Formula; Symmetry; Functional; Adsorption energy of whole NH3 in RPBE [eV]
Ba2Sb(110) slab; I4/mmm, #139; RPBE; -0.58